Calculated properties

| formula | symmetry | system | functional | result |
|---|---|---|---|---|
| Sc5Ru4Au | P4/mmm | (110) surface, 9.1 Å film | LDA | DOS near E_F (about ±0.2 eV) 0.848 states/eV per atom |
| Co-Ni-Cu compound Co4NiCu2 | #160 | - | r2SCAN | DOS near E_F (about ±0.2 eV) 0.720 states/eV per atom; near-E_F spin polarization -62.85 %; maximum spin magnetic moment on a single atom 1.956 Bohr magnetons |
| Au-Cu-Zn compound Au3Cu2Zn3 | #189 | (10-10) surface plane, 12.1 Å thick film | PBEsol | DOS near E_F (about ±0.2 eV) 0.318 states/eV per atom |
| Mg-Hf-Pd compound Mg3HfPd4 | #123 | (110) surface plane, 6.9 Å thick film | PBEsol | DOS near E_F (about ±0.2 eV) 0.493 states/eV per atom |
| lanthanum iridium rhodium arsenide (LaIrRhAs2) | #129 | (100) surface plane, 6.5 Å thick film | PBEsol | DOS near E_F (about ±0.2 eV) 0.749 states/eV per atom |
| nickel sulfide (Ni4S) | #114 | (001) surface plane, 5.0 Å thick film | r2SCAN | DOS near E_F (about ±0.2 eV) 1.249 states/eV per atom |
| Sc3RhCu2 | P-3m1 | (10-10) surface, 3.9 Å film | r2SCAN | DOS near E_F (about ±0.2 eV) 0.972 states/eV per atom |
| Pt | Fm-3m | (001) surface, 9.8 Å film | r²SCAN+SOC | DOS near E_F (about ±0.2 eV) 1.578 states/eV per atom |